Calculated properties

According to LDA, TiNbCr4 (F-43m, cubic) has a density of states within about 0.2 eV of the Fermi level of 0.687 states/eV per atom.
At the WC level, MgSc3N (Pm-3m, cubic) shows a density of states within about 0.2 eV of the Fermi level of 1.159 states/eV per atom.
According to WC, ScHfTi2O4 (P2/m) (on the lattice of ScHfTi2N4) has a density of states within about 0.2 eV of the Fermi level of 0.505 states/eV per atom.
At the BEEF-vdW level, W3MoRh2 (Fmm2, orthorhombic) shows a density of states within about 0.2 eV of the Fermi level of 0.995 states/eV per atom.
According to HSE06, IrCu2Al3 (Cmmm, orthorhombic) has a density of states within about 0.2 eV of the Fermi level of 0.188 states/eV per atom.
At the WC level, LiRh2NiC (P4/mmm, tetragonal) (on the lattice of MgRh2NiC) shows a density of states within about 0.2 eV of the Fermi level of 0.874 states/eV per atom and a largest spin moment on one atom of 0.000 μB.
According to LDA, CaAg (Cmcm, orthorhombic) has a density of states within about 0.2 eV of the Fermi level of 0.570 states/eV per atom and a mean Fermi velocity of 5.600 10⁵ m/s.
At the r2SCAN level, Y2RhGe (Amm2, orthorhombic) shows a density of states within about 0.2 eV of the Fermi level of 0.664 states/eV per atom and a mean Fermi velocity of 3.294 10⁵ m/s.